{"compound": "F_O in amorphous In-Ga oxide (In:Ga = 1:1)", "system": "mean over sites", "method": "DD-PBE0 + transition-state theory with r²SCAN prefactors", "remark": "a learned potential made the glass; not checked against measurements; a lower hop is often missed; one hop doesn't show how mobile it is", "log10 k_hop for F relocating by its lowest-barrier hop, k in s⁻¹, q = +1, 100 °C": -4.0, "log10 k_hop for F relocating by its lowest-barrier hop, k in s⁻¹, q = +1, 250 °C": 0.8, "log10 k_hop for F relocating by its lowest-barrier hop, k in s⁻¹, q = +1, 400 °C": 3.5}
{"compound": "α-cristobalite SiO2(101) surface with 4.9 single silanol groups/nm²", "system": "reaction O-AlEt2* + H → O-AlEt* + C2H6 (ligand's removal by a hydrogen atom; following O-H* + AlEt3 → O-AlEt2* + C2H6; the grafted Al is bonded to one O and one OH of the surface), 1.63 nm² cell", "method": "rev-vdW-DF2//r²SCAN+rVV10", "remark": "not checked against measurements", "activation energy from the adsorbed state [eV]": 0.67, "ΔE‡ relative to separated reactants [eV]": 0.61, "transition-state energy relative to the adsorbed products [eV]": 2.03, "overall energy barrier including desorption (largest rise from any state to a subsequent one) [eV]": 0.67}